Compound & Symmetry & System & Theory & Remark & Electron work function [eV] \\
\hline
HfPtSi & P21/m & (010) surface, 7.8 Å film & r2SCAN+SOC & - & 4.56 \\
HfS$_2$Se$_2$Ta & Cm & free-standing 2D crystal, 2 layers thick & rVV10 & doubtful & 5.02 \\
Hg$_3$Se$_2$Te(0 1 0) & Cc & 20.0 Å thick & LDA & - & 5.29 \\
C$_4$HfMoNb$_2$(0 1 0) & C2/m & 7.9 Å thick & GGA-PBEsol & - & 3.85 \\